1. gaseous Sb(NCO)3⁺, doublet, cation of: tris(isocyanato)antimony: ωB97X-D3(BJ) zero-point energy 1.092 eV
2. gaseous BMe3(NHMe2), name: (dimethylamine)trimethylboron: ωB97X-D3(BJ) zero-point energy 5.801 eV